Simulation summary

- Ga4P2SbAs (space group Cm), superlattice with 1/1 periodicity: GFN1-xTB (tight binding) bulk modulus 62 GPa
- TaNb2In (space group P2/m), superlattice with 1/1 periodicity: SevenNet-l3i5 (machine-learned potential) bulk modulus 157 GPa